DFT results

Formula; Symmetry; Theory; Formation enthalpy [eV atom⁻¹]
MgPdPtCu; F-43m; r2SCAN meta-GGA; -0.52